DFT results

TaNb₂MoS₈ (P6̄m2, No. 187) | MS-B86bl | density of states within about 0.4 eV of the Fermi level 0.511 states/eV per atom
NpSi₂ (C2/c, No. 15) | rVV10+SOC | density of states within about 0.4 eV of the Fermi level 1.462 states/eV per atom | largest spin moment on one atom 3.062 μB | largest orbital moment on one atom, in size 2.424 μB